Calculated properties

Formula	Space group	Case	Functional	Remark	Result
4H-SiC	P63mc	Si on C's site next to interstitial H, on the hexagonal site of C, net spin 0 μB at charge +1 and 1 μB at charge 0, in a metastable form at charge +1	DD-r2SCAN + one-dimensional multiphonon theory with HSE06 coupling	one charge is never the lowest (negative U); one vibration describes it poorly; such values missed their lab check badly, and real capture can be far faster	direct non-radiative multiphonon capture cross-section for holes at 300 K, defect initially in charge state 0 3.3e-19 cm²
InGaZnO4	P2/m	N_O-Si_Ga complex, ordered cation arrangement, O site bonded to 2 Ga and 2 Zn at 2.03 Å on average, net magnetization 1 μB (q = +3), 0 μB (q = +2)	HISS + one-dimensional multiphonon theory with HSE06 coupling	the pair isn't bound at some charges; the repulsion is overstated; such values missed their lab check badly, and real capture can be far faster	direct non-radiative multiphonon capture cross-section for holes at 300 K, defect initially in charge state +2 2.8e-21 cm²